Simulation summary

Within TM, a neutral Ru-on-Mg antisite (10-fold site) in Mg3Y4Ru2 in P2/m (36-atom cell) is found to have a density of electronic states g(E) within roughly 0.4 eV on either side of the Fermi level of 0.799 states/eV per atom.
Within PBEsol, a vanadium atom occupying a Mo lattice site in hexagonal AlMoNTi in P6<sub>3</sub>mc, hexagonal (on 1 of 8 sublattice sites) is found to have a density of electronic states g(E) within roughly 0.4 eV on either side of the Fermi level of 0.572 states/eV per atom.
V<sub>Pt</sub><sup>0</sup> in monoclinic Pd<sub>2</sub>PtRu<sub>3</sub>Si<sub>3</sub> in Pm, monoclinic (36-site supercell) was studied in r2SCAN, where its density of electronic states g(E) within roughly 0.4 eV on either side of the Fermi level equals 0.657 states/eV per atom.
Within PBEsol, V<sub>Pd</sub><sup>0</sup> (next to 4 Cr and 8 Pd) in tetragonal CrMgPd<sub>6</sub> in P4/mmm, tetragonal (32-site supercell) is found to have a density of electronic states g(E) within roughly 0.4 eV on either side of the Fermi level of 0.928 states/eV per atom, a cell spin magnetic moment of 0.000 μB and a maximum site-projected spin moment of 2.770 μB.